First-principles data

We ran PET-OMAD-S (machine-learned potential) on MgLaCu2 (space group #225) (+3.6% biaxial strain parallel to (111)) and found that its strain energy E_s is 8.469 meV/atom and its mean in-plane stress (negative in compression) is 2.498 GPa. We ran DFT (PBEsol) on Pb3SeTe2 (space group #71) (+2% biaxial strain parallel to (001)) and found that its strain energy E_s is 6.850 meV/atom and its mean in-plane stress (negative in compression) is 1.674 GPa. When InAl3SbAs3 (space group #156) (+1.5% biaxial strain parallel to (10-10)) is calculated with DFT (LDA), the strain energy E_s is 4.345 meV/atom and the mean in-plane stress (negative in compression) is 1.915 GPa. We ran Stillinger-Weber (force field) on ZnCd3SSe2Te (space group #8) (+2% uniaxial deformation along [010]) and found that its strain energy E_s is 2.380 meV/atom and its tension-positive uniaxial stress is 1.408 GPa. We ran DFT (r2SCAN) on SrCaO2 (space group #141) (-3% uniaxial deformation along [110]) and found that its strain energy E_s is 7.330 meV/atom and its tension-positive uniaxial stress is -5.087 GPa. We ran PET-OMat-S (machine-learned potential) on Na2SiSeO6 (space group #146) ((11-20) plane strained biaxially by +2.25%, remaining dimensions unchanged) and found that its strain energy E_s is 6.977 meV/atom and its mean in-plane stress (negative in compression) is 4.273 GPa. We ran PET-OMAD-S+D3(BJ) (machine-learned potential) on GaAlSeS (space group #156) (-3% biaxial strain parallel to (0001)) and found that its strain energy E_s is 16.22 meV/atom and its mean in-plane stress (negative in compression) is -4.231 GPa. When Na3H2At (space group #139) (-1% biaxial strain parallel to (001)) is calculated with MS-PBEl, the strain energy E_s is 0.808 meV/atom and the mean in-plane stress (negative in compression) is -0.510 GPa. We ran DFT (r2SCAN) on Cd4ZnS4Se (space group #160) ((0001) plane strained biaxially by +3.6%, remaining dimensions unchanged) and found that its strain energy E_s is 25.96 meV/atom and its mean in-plane stress (negative in compression) is 4.306 GPa. When CsAgPo (space group #129) (+1% biaxial strain parallel to (001)) is calculated with DFT (PBEsol), the strain energy E_s is 0.641 meV/atom and the mean in-plane stress (negative in compression) is 0.301 GPa. We ran PET-OMat-S (machine-learned potential) on Pb2SeTe (space group #129) ((001) plane strained biaxially by +2.4%, remaining dimensions unchanged) and found that its strain energy E_s is 11.99 meV/atom and its mean in-plane stress (negative in compression) is 2.258 GPa. When zinc blende InP (space group #216) ([110], [001] shear strain component = +1.2%) is calculated with PET-OMAD-S (machine-learned potential), the strain energy E_s is 0.525 meV/atom and the shearing stress is 0.534 GPa. We ran EAM (force field) on ZrNi6Al (space group #123) (-3% biaxial strain parallel to (110)) and found that its strain energy E_s is 16.57 meV/atom and its mean in-plane stress (negative in compression) is -7.265 GPa. We ran PET-MAD-S 1.6 (machine-learned potential) on MgCdZnO3 (space group #156) (-0.5% biaxial strain parallel to (0001)) and found that its strain energy E_s is 0.393 meV/atom and its mean in-plane stress (negative in compression) is -0.968 GPa. When Al4NP2As (space group #25) (+0.5% uniaxial deformation along [001]) is calculated with DFT (LDA), the strain energy E_s is 0.087 meV/atom and the tension-positive uniaxial stress is 0.372 GPa. We ran PET-OMat-S (machine-learned potential) on c-BP (-1% biaxial strain parallel to (110)) and found that its strain energy E_s is 2.885 meV/atom and its mean in-plane stress (negative in compression) is -4.052 GPa.